Nb3Co3GeSi2 (space group P-6) by DFT-PBEsol → largest atomic spin magnetic moment 0.255 μB
H2MgHgO2F2 (space group Pm) by r2SCAN-L → effective mass of electrons 0.46 m_0
D022 VAl3 (space group I4/mmm), Sc substituting for Al (site 1 of 2), 1 in 27 by HSEsol (remark: doubtful: the average over energy may be far from the value at the Fermi level itself, and can even change the other way) → electronic density of states near the Fermi level (within about 0.4 eV) 0.188 states/eV per atom
Pt2NiCu2Al7 (space group Cm), neutral Cu vacancy (next to 5 Al and 3 Ni), 36-atom cell, from the pure elements by DFT-PBEsol (remark: doubtful) → defect formation enthalpy ΔHf 0.52 eV
FeZn2 (space group Cmcm) by SevenNet-l3i5 (machine-learned potential) → polycrystalline shear modulus in the Voigt-Reuss-Hill approximation 28.69 GPa, E_Hill 78.56 GPa, ν_VRH 0.369, longitudinal sound velocity vl (polycrystalline) 4.285 km s⁻¹, transverse wave speed cT in a polycrystalline solid 1.951 km s⁻¹, elastic-constant Debye temperature TD 273.6 K
AgNCO (space group R-3), In incorporated on the Ag sublattice, substitution level 1/6 by DFT-PBEsol → substitution energy -0.04 eV
Sc4Ir2Si (space group R-3m), (0001) facet, 14.6 Å thick layer by DFT-PBEsol → electronic density of states near the Fermi level (within about 0.2 eV) 0.556 states/eV per atom
MnPd6In (space group P4/mmm), Tl incorporated on the In sublattice, substitution level 1/4 by DFT-r2SCAN → electronic density of states near the Fermi level (within about 0.4 eV) 0.741 states/eV per atom, spin polarisation of the electronic states near the Fermi level -7.92 %, total spin magnetic moment of the cell 18.96 μB, largest atomic spin magnetic moment 4.234 μB
Ca2In3 (space group Fdd2), (100) facet, 5.4 Å thick layer by MS-PBEl → WF 3.29 eV
Ga2AlAsSb2 (space group Cm), Mg incorporated on the Al sublattice, substitution level 1/6 by optB88-vdW (remark: doubtful: it includes the strain energy of another functional's geometry) → substitution energy 0.44 eV
Au2Sn2Sb (space group Cmc21), (010) facet, 12.6 Å thick layer by DFT-PBEsol → electronic density of states near the Fermi level (within about 0.2 eV) 0.435 states/eV per atom
CaMg3Bi3 (space group R-3) by DFT-PBEsol → electronic density of states near the Fermi level (within about 0.4 eV) 0.498 states/eV per atom
YRu2Ge2 (space group I4/mmm) by DFT-HSE06 (remark: doubtful: it includes the strain energy of another functional's geometry) → ΔEf -0.82 eV/atom
Rb2K2OBr2 (space group I4/mmm), (100) surface, 10.3 Å film by DFT-PBEsol → calculated smallest valence-to-conduction band gap at the same k-point 1.039 eV
TaRuRhGe, (100) surface slab, around 8 angstroms thick, outermost rhodium swapped out for iridium by DFT-r2SCAN → electronic density of states near the Fermi level (within about 0.2 eV) 0.538 states/eV per atom
Ga2Ti2O7 (space group P21/c), Cd substituting for Ga, 1 in 8 by r2SCAN+D3(BJ) (remark: doubtful: it includes the strain energy of another functional's geometry) → substitution energy 3.66 eV